{"compound": "non-crystalline InGaZnO4", "system": "In atom (bonded to 6 O; 3.03 Å from the defect) at interstitial H (charge +1; as a hydroxyl; nearest metals In at 2.4 Å, In at 2.6 Å, Ga at 2.9 Å, In at 3.0 Å and Ga at 3.1 Å)", "method": "r²SCAN", "remark": "such values missed their lab check, which had only other elements; a learned potential made the glass", "quadrupole coupling C_Q of ¹¹⁵In [MHz]": 95, "field-gradient asymmetry η": 0.53}